At the DFT-PBEsol level, trigonal K2GeF6 (+1.5% uniaxial strain along [0001]) (remark: doubtful) shows a directional harmonic mean hole mass ⟨1/m_h*⟩⁻¹ of 6.572 m₀.
At the GFN1-xTB (tight binding) level, ordered WS1.25Se0.75 in Pm (+0.5% biaxial strain in the (001) plane) (remark: doubtful) shows a directional harmonic mean hole mass ⟨1/m_h*⟩⁻¹ of 0.727 m₀.
At the DFT (r2SCAN) level, BaCdOSe in Pm (on the lattice of BaHgOSe) shows a directional harmonic mean hole mass ⟨1/m_h*⟩⁻¹ of 0.463 m₀.
According to DFT (LDA), Ba2ZrTiO6 in Fm-3m (+1% uniaxial strain along [001]) (remark: doubtful) has a directional harmonic mean hole mass ⟨1/m_h*⟩⁻¹ of 1.183 m₀.